Simulation summary

Compound  System  Theory  Remark  Isotropic ⁶⁹Ga hyperfine coupling a [MHz]  Axial ⁶⁹Ga hyperfine coupling b (A∥ = a + 2b) [MHz]
wurtzite GaN  N_{i}-Mn_{Ga} associate, charge -1, spin 2, about Cs symmetry, nucleus: Ga with 4 N at 1.92 to 1.96 Å, 3.19 Å from the atom with the most spin, mean of 2 alike  HSE06  the isotropic part lacks core polarization  11.4  0.77